First-principles data

We ran MS-PBEl on MnFeB2 (Amm2) and found that its DOS within ~0.2 eV of E_F is 0.408 states/eV per atom, its average v_F is 4.038 10⁵ m/s, its spin polarisation near the Fermi level is -10.01 % and its largest local magnetic moment (spin contribution) is 2.456 Bohr magnetons.

We ran HSE06 on Sr2LaRh(11-20) (R3m) (10.4 Å thick film) and found that its DOS within ~0.2 eV of E_F is 0.683 states/eV per atom.

We ran r2SCAN on V3Mo2Ru(110) (P4/mmm) (6.4 Å thick film) and found that its DOS within ~0.2 eV of E_F is 1.048 states/eV per atom.

When MgCu2Zn4 (R-3m) is calculated with PBEsol+D3(BJ), the DOS within ~0.2 eV of E_F is 0.193 states/eV per atom.

When PtNi3 (C2/m) is calculated with HSE06, the DOS within ~0.2 eV of E_F is 0.258 states/eV per atom, the spin polarisation near the Fermi level is -11.62 % and the largest local magnetic moment (spin contribution) is 1.104 Bohr magnetons.

When the (110) surface of Pd3ZnIn2 (P4/mmm) (11.2 Å film) is calculated with PBEsol (remark: doubtful), the DOS within ~0.2 eV of E_F is 0.400 states/eV per atom.

We ran r2SCAN on a (110) film of HfFeRhAl (roughly 9 Å in thickness, outermost Al sites occupied by Tl) and found that its DOS within ~0.2 eV of E_F is 0.404 states/eV per atom, its spin polarisation near the Fermi level is -17.03 % and its largest local magnetic moment (spin contribution) is 2.198 Bohr magnetons.

When Cu2Al(001) (I41/amd) (5.6 Å thick film) is calculated with PBEsol, the DOS within ~0.2 eV of E_F is 0.428 states/eV per atom.

When HfAuCuIn(110) (F-43m) (6.9 Å thick film) is calculated with optB88-vdW, the DOS within ~0.2 eV of E_F is 0.733 states/eV per atom.

We ran rev-vdW-DF2 on LaRu (P63/mmc) and found that its DOS within ~0.2 eV of E_F is 0.522 states/eV per atom and its average v_F is 5.935 10⁵ m/s.

When CaAg2Ga (R-3m) is calculated with PBEsol, the DOS within ~0.2 eV of E_F is 0.375 states/eV per atom, the average v_F is 8.632 10⁵ m/s, the polycrystalline shear modulus in the Voigt-Reuss-Hill approximation is 23.60 GPa, the Young's modulus E in the Hill approximation is 60.03 GPa, the second-order elastic constant C11 is 126.1 GPa and the second-order elastic constant C12 is 51.82 GPa.

When ordered Hf0.5Ti1.5Cu (P4mm) is calculated with HSE06, the DOS within ~0.2 eV of E_F is 0.363 states/eV per atom.

When Ni6SnTe2 (I4mm) is calculated with r2SCAN, the DOS within ~0.2 eV of E_F is 0.599 states/eV per atom.

We ran r2SCAN on KRh2P2(101) (I4/mmm) (3.7 Å thick film) and found that its DOS within ~0.2 eV of E_F is 0.878 states/eV per atom.

When a (110) film of Pd2Au8Ag (thickness t ≈ 8 Å (ordered-cell indices), Cu substitution at the outermost Au sites) is calculated with vdW-DF-cx, the DOS within ~0.2 eV of E_F is 0.317 states/eV per atom.

We ran BLYP on the (001) surface of SrLa5In6 (Immm) (8.3 Å film) and found that its DOS within ~0.2 eV of E_F is 1.365 states/eV per atom.